First-principles data

binary-encounter-Bethe (BEB) theory on Hartree-Fock orbitals with an ωB97M-V threshold predicts that gaseous RuFCl2 (name: dichlorofluororuthenium) (remark: not checked against measurements; Hartree-Fock's electronic state may differ from DFT's) has a peak total electron-impact ionization cross section of 10.7 Å² and an electron energy at the peak of the ionization cross section of 84 eV.
binary-encounter-Bethe (BEB) theory on Hartree-Fock orbitals with an ωB97M-V threshold predicts that gaseous HfMeF3 (name: trifluoro(methyl)hafnium) (remark: not checked against measurements; Hartree-Fock's electronic state may differ from DFT's) has a peak total electron-impact ionization cross section of 8.84 Å² and an electron energy at the peak of the ionization cross section of 100 eV.
binary-encounter-Bethe (BEB) theory on Hartree-Fock orbitals with an ωB97M-V threshold gives gaseous ZrF3Cl (name: chlorotrifluorozirconium) (remark: not checked against measurements; Hartree-Fock's electronic state may differ from DFT's) a peak total electron-impact ionization cross section of 8.82 Å² and an electron energy at the peak of the ionization cross section of 100 eV.
binary-encounter-Bethe (BEB) theory on Hartree-Fock orbitals with an ωB97M-V threshold gives gaseous AsH2(SMe) (name: (methanethiolato)arsine) (remark: not checked against measurements) a peak total electron-impact ionization cross section of 11.5 Å² and an electron energy at the peak of the ionization cross section of 62 eV.
binary-encounter-Bethe (BEB) theory on Hartree-Fock orbitals with an ωB97M-V threshold gives gaseous AsMe2(iPr) (name: isopropyldimethylarsine) (remark: not checked against measurements) a peak total electron-impact ionization cross section of 18.0 Å² and an electron energy at the peak of the ionization cross section of 70 eV.
binary-encounter-Bethe (BEB) theory on Hartree-Fock orbitals with an ωB97M-V threshold gives gaseous MoCp(OH)2 (name: (cyclopentadienyl)dihydroxomolybdenum) (remark: not checked against measurements; Hartree-Fock's electronic state may differ from DFT's; a ground state's spin is unsure) a peak total electron-impact ionization cross section of 19.0 Å² and an electron energy at the peak of the ionization cross section of 80 eV.
binary-encounter-Bethe (BEB) theory on Hartree-Fock orbitals with an ωB97M-V threshold predicts that gaseous CF3O (name: trifluoromethoxy radical) has a peak total electron-impact ionization cross section of 5.25 Å².
binary-encounter-Bethe (BEB) theory on Hartree-Fock orbitals with an ωB97M-V threshold predicts that gaseous SiCl(OMe) (name: chloro(methoxo)silicon) (remark: not checked against measurements) has a peak total electron-impact ionization cross section of 10.2 Å² and an electron energy at the peak of the ionization cross section of 73 eV.
binary-encounter-Bethe (BEB) theory on Hartree-Fock orbitals with an ωB97M-V threshold gives gaseous ZnEt2(thf) (name: diethyl(tetrahydrofuran)zinc) (remark: not checked against measurements) a peak total electron-impact ionization cross section of 25.4 Å² and an electron energy at the peak of the ionization cross section of 78 eV.
binary-encounter-Bethe (BEB) theory on Hartree-Fock orbitals with an ωB97M-V threshold gives gaseous PBr2 (name: phosphorus dibromide) (remark: not checked against measurements) a peak total electron-impact ionization cross section of 11.3 Å² and an electron energy at the peak of the ionization cross section of 61 eV.
binary-encounter-Bethe (BEB) theory on Hartree-Fock orbitals with an ωB97M-V threshold predicts that gaseous AuF2 (name: gold difluoride) (remark: not checked against measurements; its ionization threshold is unsure; Hartree-Fock's electronic state may differ from DFT's) has a peak total electron-impact ionization cross section of 6.65 Å² and an electron energy at the peak of the ionization cross section of 108 eV.
binary-encounter-Bethe (BEB) theory on Hartree-Fock orbitals with an ωB97M-V threshold predicts that gaseous ReI (name: rhenium monoiodide) (remark: not checked against measurements; Hartree-Fock's electronic state may differ from DFT's; a ground state's spin is unsure) has a peak total electron-impact ionization cross section of 11.0 Å² and an electron energy at the peak of the ionization cross section of 54 eV.
binary-encounter-Bethe (BEB) theory on Hartree-Fock orbitals with an ωB97M-V threshold predicts that gaseous BBr3(PMe3) (name: tribromo(trimethylphosphine)boron) (remark: not checked against measurements) has a peak total electron-impact ionization cross section of 25.4 Å² and an electron energy at the peak of the ionization cross section of 66 eV.
binary-encounter-Bethe (BEB) theory on Hartree-Fock orbitals with an ωB97M-V threshold predicts that gaseous TiH2F2 (name: difluorodihydridotitanium) (remark: not checked against measurements; Hartree-Fock's electronic state may differ from DFT's) has a peak total electron-impact ionization cross section of 5.65 Å² and an electron energy at the peak of the ionization cross section of 100 eV.
binary-encounter-Bethe (BEB) theory on Hartree-Fock orbitals with an ωB97M-V threshold gives gaseous Se(NH2) (name: amidoselenium) (remark: not checked against measurements; its ionization threshold is unsure) a peak total electron-impact ionization cross section of 6.88 Å² and an electron energy at the peak of the ionization cross section of 64 eV.
binary-encounter-Bethe (BEB) theory on Hartree-Fock orbitals with an ωB97M-V threshold gives gaseous NbOCl3 (name: trichlorooxoniobium) (remark: not checked against measurements; Hartree-Fock's electronic state may differ from DFT's) a peak total electron-impact ionization cross section of 13.1 Å² and an electron energy at the peak of the ionization cross section of 79 eV.